Simulation summary

According to LDA, a neutral H interstitial in CsScHgF6 in P312 (27-atom cell, from the pure elements) (remark: doubtful: it includes the strain energy of another functional's geometry) has a defect formation enthalpy ΔH_f of 0.47 eV.
According to MACE-MPA-0 (machine-learned potential), a neutral vacancy on the Pd sublattice (V_Pd) (site 3 of 5) in BiPd₁₄Zr in P4/mmm (vs. pure elements, 32 atoms/cell) has a defect formation enthalpy ΔH_f of 1.36 eV.